Computed values

When a Ga atom (neighbours O at 1.81, 1.81 and 1.84 Å; nearest metal Ga at 2.99 Å; 1.78 Å from the defect) at an O vacancy (charge +1; the missing O was bonded to 2 Ga and 1 Zn; nearest metals Ga at 1.7 Å, Ga at 1.8 Å, Zn at 2.0 Å, In at 3.7 Å and Zn at 3.8 Å) in amorphous InGaZnO$_{4}$ is calculated with HSE06 on r2SCAN geometries (remark: not checked against measurements; a learned potential made the glass; this method's Ga and In couplings were 30 to 70% too small in two measured radicals; the isotropic part lacks core polarization; this form is never the stable one in HSE06), the isotropic ⁶⁹Ga hyperfine coupling is 743 MHz, the principal ⁶⁹Ga hyperfine value (smallest in size) is 703 MHz, the principal ⁶⁹Ga hyperfine value (middle in size) is 705 MHz and the principal ⁶⁹Ga hyperfine value (largest in size) is 822 MHz. We ran HSE06 on r2SCAN geometries on a Ga atom (neighbours O at 1.84, 1.85 and 1.86 Å; nearest metal Ga at 2.94 Å; 1.66 Å from the defect) with the most spin in its sphere at an O vacancy (charge +1; the missing O was bonded to 3 Ga; nearest metals Ga at 1.7 Å, Ga at 1.8 Å, Ga at 2.1 Å, Ga at 3.1 Å and Ga at 3.1 Å) in amorphous Ga$_{2}$O$_{3}$ (remark: not checked against measurements; a learned potential made the glass; this method's Ga and In couplings were 30 to 70% too small in two measured radicals; the isotropic part lacks core polarization; this form is never the stable one in HSE06) and found that its isotropic ⁶⁹Ga hyperfine coupling is 2500 MHz, its principal ⁶⁹Ga hyperfine value (smallest in size) is 2426 MHz, its principal ⁶⁹Ga hyperfine value (middle in size) is 2427 MHz and its principal ⁶⁹Ga hyperfine value (largest in size) is 2648 MHz. We ran LAK on r2SCAN geometries on a Ga atom (neighbours O at 1.85, 1.88 and 1.89 Å; nearest metal Ga at 2.87 Å; 1.87 Å from the defect) with the most spin in its sphere at an O vacancy holding one H (charge 0; as H on metal; the missing O was bonded to 3 Ga; nearest metals Ga at 1.9 Å, Ga at 1.9 Å, Ga at 2.0 Å, Ga at 3.3 Å and Ga at 3.3 Å) in amorphous mixed oxide of indium, gallium and zinc in the atomic proportions 1:3:2 (remark: not checked against measurements; a learned potential made the glass; it may ionize in a larger cell; the isotropic part lacks core polarization; this form is never the stable one in HSE06) and found that its isotropic ⁶⁹Ga hyperfine coupling is 3825 MHz, its principal ⁶⁹Ga hyperfine value (smallest in size) is 3741 MHz, its principal ⁶⁹Ga hyperfine value (middle in size) is 3743 MHz and its principal ⁶⁹Ga hyperfine value (largest in size) is 3992 MHz. We ran LAK on r2SCAN geometries on a Ga atom (neighbours O at 1.79, 1.86, 1.89 and 1.90 Å; nearest metal Ga at 2.96 Å; 5.03 Å from the defect) at an O vacancy (charge +1; the missing O was bonded to 1 Ga and 2 Zn; nearest metals Zn at 1.6 Å, Zn at 2.0 Å, Ga at 2.8 Å, Ga at 3.2 Å and Ga at 3.4 Å) in a-Ga-Zn-O (cation ratio Ga:Zn = 1:1) (remark: not checked against measurements; a learned potential made the glass; the isotropic part lacks core polarization; this form is never the stable one in HSE06) and found that its isotropic ⁶⁹Ga hyperfine coupling is 43.1 MHz, its principal ⁶⁹Ga hyperfine value (smallest in size) is 41.4 MHz, its principal ⁶⁹Ga hyperfine value (middle in size) is 41.5 MHz and its principal ⁶⁹Ga hyperfine value (largest in size) is 46.4 MHz. When a Ga atom (neighbours O at 1.81, 1.87 and 1.93 Å; nearest metal Zn at 3.01 Å; 1.92 Å from the defect) with the most spin in its sphere at an O vacancy (charge +1; the missing O was bonded to 2 Ga and 1 Zn; nearest metals Zn at 1.9 Å, Ga at 1.9 Å, Ga at 2.5 Å, Ga at 3.1 Å and Ga at 3.2 Å) in a-Ga-Zn-O (cation ratio Ga:Zn = 2:1) is calculated with HSE06 on r2SCAN geometries (remark: not checked against measurements; a learned potential made the glass; this method's Ga and In couplings were 30 to 70% too small in two measured radicals; the isotropic part lacks core polarization; this form is never the stable one in HSE06), the isotropic ⁶⁹Ga hyperfine coupling is 1828 MHz, the principal ⁶⁹Ga hyperfine value (smallest in size) is 1762 MHz, the principal ⁶⁹Ga hyperfine value (middle in size) is 1765 MHz and the principal ⁶⁹Ga hyperfine value (largest in size) is 1958 MHz. We ran LAK on r2SCAN geometries on a Ga atom (neighbours O at 1.80, 1.81, 1.84 and 1.93 Å; nearest metal Zn at 3.07 Å; 4.36 Å from the defect) at an O vacancy (charge +1; the missing O was bonded to 2 Ga and 1 Zn; nearest metals Ga at 1.7 Å, Ga at 2.2 Å, Ga at 3.1 Å, Zn at 3.3 Å and Zn at 3.4 Å) in amorphous In-Ga-Zn oxide (In:Ga:Zn = 1:1:2) (remark: not checked against measurements; a learned potential made the glass; the isotropic part lacks core polarization; this form is never the stable one in HSE06) and found that its isotropic ⁶⁹Ga hyperfine coupling is 85.0 MHz, its principal ⁶⁹Ga hyperfine value (smallest in size) is 80.0 MHz, its principal ⁶⁹Ga hyperfine value (middle in size) is 81.0 MHz and its principal ⁶⁹Ga hyperfine value (largest in size) is 93.0 MHz. We ran r2SCAN on a Ga atom (neighbours O at 1.81, 1.84, 1.85 and 1.86 Å; nearest metal Ga at 2.82 Å; 2.36 Å from the defect) at an O vacancy holding two H (charge +1; as two H on metals; the missing O was bonded to 2 Ga and 2 Zn; nearest metals Ga at 2.0 Å, Zn at 2.0 Å, Zn at 2.3 Å, Ga at 2.4 Å and Ga at 3.3 Å) in a-Ga-Zn-O (cation ratio Ga:Zn = 5:1) (remark: a learned potential made the glass; this method's Ga and In couplings were 30 to 70% too small in two measured radicals; the isotropic part lacks core polarization; this form is never the stable one in HSE06) and found that its isotropic ⁶⁹Ga hyperfine coupling is -20.5 MHz, its principal ⁶⁹Ga hyperfine value (smallest in size) is -17.7 MHz, its principal ⁶⁹Ga hyperfine value (middle in size) is -21.5 MHz and its principal ⁶⁹Ga hyperfine value (largest in size) is -22.4 MHz. When a Ga atom (neighbours O at 1.83, 1.83 and 1.85 Å; nearest metal Ga at 2.84 Å; 1.91 Å from the defect) with the most spin in its sphere at an O vacancy (charge +1; the missing O was bonded to 4 Ga; nearest metals Ga at 1.9 Å, Ga at 2.2 Å, Ga at 2.3 Å, Ga at 2.4 Å and Ga at 3.5 Å) in amorphous In-Ga oxide (In:Ga = 1:5) is calculated with HSE06 on r2SCAN geometries (remark: not checked against measurements; a learned potential made the glass; it may ionize in a larger cell; this method's Ga and In couplings were 30 to 70% too small in two measured radicals; the isotropic part lacks core polarization; this form is never the stable one in HSE06), the isotropic ⁶⁹Ga hyperfine coupling is 1976 MHz, the principal ⁶⁹Ga hyperfine value (smallest in size) is 1912 MHz, the principal ⁶⁹Ga hyperfine value (middle in size) is 1913 MHz and the principal ⁶⁹Ga hyperfine value (largest in size) is 2103 MHz. When a Ga atom (neighbours O at 1.81, 1.81 and 1.86 Å; nearest metal In at 2.83 Å; 3.08 Å from the defect) at an O vacancy holding one H (charge 0; as H on metal; the missing O was bonded to 3 Ga; nearest metals Ga at 1.8 Å, Ga at 2.0 Å, Ga at 2.3 Å, In at 2.9 Å and Zn at 3.1 Å) in amorphous mixed oxide of indium, gallium and zinc in the atomic proportions 1:4:1 is calculated with HSE06 on r2SCAN geometries (remark: not checked against measurements; a learned potential made the glass; the structure isn't a minimum in HSE06; this method's Ga and In couplings were 30 to 70% too small in two measured radicals; the isotropic part lacks core polarization; this form is never the stable one in HSE06), the isotropic ⁶⁹Ga hyperfine coupling is 239 MHz, the principal ⁶⁹Ga hyperfine value (smallest in size) is 204 MHz, the principal ⁶⁹Ga hyperfine value (middle in size) is 207 MHz and the principal ⁶⁹Ga hyperfine value (largest in size) is 304 MHz. We ran LAK on r2SCAN geometries on a Ga atom (neighbours O at 1.82, 1.82 and 1.86 Å; nearest metal Ga at 2.63 Å; 2.13 Å from the defect) at an O vacancy (charge +1; the missing O was bonded to 2 Ga and 1 Zn; nearest metals Ga at 1.1 Å, Ga at 2.1 Å, Zn at 2.4 Å, Zn at 3.1 Å and Zn at 3.6 Å) in amorphous In-Ga-Zn oxide (In:Ga:Zn = 1:3:6) (remark: not checked against measurements; a learned potential made the glass; the isotropic part lacks core polarization; this form is never the stable one in HSE06) and found that its isotropic ⁶⁹Ga hyperfine coupling is 701 MHz, its principal ⁶⁹Ga hyperfine value (smallest in size) is 633 MHz, its principal ⁶⁹Ga hyperfine value (middle in size) is 637 MHz and its principal ⁶⁹Ga hyperfine value (largest in size) is 832 MHz. When a Ga atom (neighbours O at 1.84, 1.86, 1.86 and 1.87 Å; nearest metal Zn at 3.00 Å; 4.69 Å from the defect) at an O vacancy (charge +1; the missing O was bonded to 1 Ga and 2 Zn; nearest metals Zn at 1.5 Å, Zn at 1.8 Å, Ga at 2.9 Å, Zn at 3.0 Å and Zn at 3.5 Å) in a-Ga-Zn-O (cation ratio Ga:Zn = 1:5) is calculated with r2SCAN (remark: not checked against measurements; a learned potential made the glass; it may ionize in a larger cell; this method's Ga and In couplings were 30 to 70% too small in two measured radicals; the isotropic part lacks core polarization; this form is never the stable one in HSE06), the isotropic ⁶⁹Ga hyperfine coupling is 182 MHz, the principal ⁶⁹Ga hyperfine value (smallest in size) is 176 MHz, the principal ⁶⁹Ga hyperfine value (middle in size) is 176 MHz and the principal ⁶⁹Ga hyperfine value (largest in size) is 194 MHz.